Simulation summary

MgNiGe2O6 (R3), temperature: 300, grain: 50
functional: Boltzmann equation in r²SCAN
remark: without scattering by spins
mean lattice thermal conductivity at 300 K by the Boltzmann equation in r2SCAN: 16.16 W/(m K)
lattice thermal conductivity in its worst direction at 300 K by the Boltzmann equation in r2SCAN: 14.86 W/(m K)
ratio of the best direction's lattice thermal conductivity to the worst's at 300 K by the Boltzmann equation in r2SCAN: 1.13
mean lattice thermal conductivity in r2SCAN at 300 K in grains of 50 nm: 6.9 W/(m K)

Zr3Tc2In (P4/mmm)
functional: DFT-r2SCAN
volume: 19.2 Å³/atom

delta-NiIn (Pm-3m)
functional: DFT-r2SCAN
density: 9.54 g/cm³
energy above competing phases: 106 meV/atom
cohesive energy: 3.64 eV/atom
states at Fermi level: 0.43 per eV per atom

Bi3O5 (C2/m)
functional: G0W0 from r²SCAN
narrowing of the bands at the Fermi level by G0W0 from r2SCAN: -14 %
occupied bandwidth by G0W0 from r2SCAN: 6.51 eV
quasiparticle weight Z at the Fermi level by G0W0 from r2SCAN: 0.635

thallium dodecahydro-closo-dodecaborate (Tl2B12H12) (Fm-3)
functional: r²SCAN+rVV10
net magnetic moment: 0.00 μB/atom

Tb4GeSi3 (Pmm2)
functional: DFT-r2SCAN
remark: 4f moments left out
net magnetic moment: 0.00 μB/atom

Pd4Au3Ga (I4/mmm)
functional: DFT-r2SCAN
formation energy: -0.29 eV/atom

MnFeB(100) surface (C2/m)
functional: DFT-r2SCAN
work function: 3.92 eV

Ca3MgTe4(201) surface (Cmmm)
functional: r²SCAN+rVV10
surface energy: 0.43 J/m2

KHo2CuSe4 (Cmcm)
functional: DFT-r2SCAN
lattice thermal conductivity along a at 300 K by the Boltzmann equation in r2SCAN: 2.87 W/(m K)
lattice thermal conductivity along b at 300 K by the Boltzmann equation in r2SCAN: 1.51 W/(m K)
lattice thermal conductivity along c at 300 K by the Boltzmann equation in r2SCAN: 1.59 W/(m K)
free path beyond which half of the heat is carried at 300 K by the Boltzmann equation in r2SCAN: 29.3 nm
mean lattice thermal conductivity with one isotope of each element at 300 K by the Boltzmann equation in r2SCAN: 2.00 W/(m K)
share of the heat-carrying phonons' scattering that is by four-phonon collisions at 300 K by the Boltzmann equation in r2SCAN: 13.2 %

cadmium polonide (CdPo) (F-43m)
functional: DFT-r2SCAN
net magnetic moment: 0.00 μB/atom

CaGeF6 (R-3)
functional: PBEsol, with HSE06's band energies
weighted hole mobility, the mobility times the density-of-states mass to the power 3/2: 7 cm²/(V s)
hole mobility in the basal plane, where the crystal is tetragonal, trigonal or hexagonal: 0.0 cm²/(V s)

LaSc2O4 (Cmcm)
functional: DFT-r2SCAN
shear modulus: 88 GPa
Young's modulus: 225 GPa

orthorhombic Y2TiO5
functional: r²SCAN+rVV10
formation energy: -3.79 eV/atom

TaRu2 (I4/mmm)
functional: r²SCAN+rVV10
volume: 14.9 Å³/atom

Zr2Se(010) surface (Pnnm)
functional: DFT-r2SCAN
work function: 3.55 eV